ordered In0.5Ga0.5As (Cm, monoclinic) by DFT-LDA → mixing energy relative to InAs and GaAs in the P63mc structure 8.430 meV atom⁻¹